Computed values

an isolated pair of neutral Co and Br atoms, lowest electronic state found, spin-unrestricted | scalar-relativistic r2SCAN | difference between the numbers of majority- and minority-spin electrons at 2 Å: 2
an isolated pair of neutral Al and Tc atoms, lowest electronic state found, spin-unrestricted | scalar-relativistic r2SCAN | difference between the numbers of majority- and minority-spin electrons at 1.3 Å: 2 | difference between the numbers of majority- and minority-spin electrons at 1.4 Å: 2 | difference between the numbers of majority- and minority-spin electrons at 1.5 Å: 4 | difference between the numbers of majority- and minority-spin electrons at 1.6 Å: 4 | difference between the numbers of majority- and minority-spin electrons at 1.8 Å: 4 | difference between the numbers of majority- and minority-spin electrons at 2 Å: 4
two-atom system of uncharged V and Tc in free space, lowest-lying state found, unrestricted orbitals | scalar-relativistic CCSD(T) (remark: unlike r2SCAN's) | difference between the numbers of majority- and minority-spin electrons at 0.45 Å: 2 | difference between the numbers of majority- and minority-spin electrons at 0.5 Å: 2
two-atom system of uncharged Kr and Tc in free space, lowest-lying state found, unrestricted orbitals | scalar-relativistic LDA (remark: unlike r2SCAN's) | difference between the numbers of majority- and minority-spin electrons at 1.3 Å: 1 | difference between the numbers of majority- and minority-spin electrons at 2.2 Å: 3
two-atom system of uncharged Ni and Lu in free space, lowest-lying state found, unrestricted orbitals | scalar-relativistic MP2 (remark: unlike r2SCAN's) | difference between the numbers of majority- and minority-spin electrons at 0.8 Å: 1
two-atom system of uncharged Rb and La in free space, lowest-lying state found, unrestricted orbitals | scalar-relativistic r2SCAN (remark: spin-contaminated, so the true ground state's may differ) | difference between the numbers of majority- and minority-spin electrons at 1.3 Å: 4 | difference between the numbers of majority- and minority-spin electrons at 1.5 Å: 0.00 | difference between the numbers of majority- and minority-spin electrons at 1.6 Å: 0.00 | difference between the numbers of majority- and minority-spin electrons at 1.8 Å: 2 | difference between the numbers of majority- and minority-spin electrons at 2 Å: 2 | difference between the numbers of majority- and minority-spin electrons at 3 Å: 2
an isolated pair of neutral He and Be atoms, lowest electronic state found, spin-unrestricted | scalar-relativistic r2SCAN | difference between the numbers of majority- and minority-spin electrons at 0.6 Å: 2 | difference between the numbers of majority- and minority-spin electrons at 0.7 Å: 2 | difference between the numbers of majority- and minority-spin electrons at 0.8 Å: 2 | difference between the numbers of majority- and minority-spin electrons at 0.9 Å: 2 | difference between the numbers of majority- and minority-spin electrons at 1 Å: 0.00 | difference between the numbers of majority- and minority-spin electrons at 1.1 Å: 0.00
two-atom system of uncharged Ba and Ta in free space, lowest-lying state found, unrestricted orbitals | scalar-relativistic LDA (remark: unlike r2SCAN's) | difference between the numbers of majority- and minority-spin electrons at 1.3 Å: 1 | difference between the numbers of majority- and minority-spin electrons at 1.8 Å: 1 | difference between the numbers of majority- and minority-spin electrons at 2 Å: 1 | difference between the numbers of majority- and minority-spin electrons at 2.2 Å: 1